First-principles data

Formula, Space group, Theory, Formation energy [eV/atom]
InGa3N4, P-6m2, MACE-MPA-0 (machine-learned potential), -0.10
HfTiSi2, P21/m, PET-MAD-S 1.6 (machine-learned potential), -0.81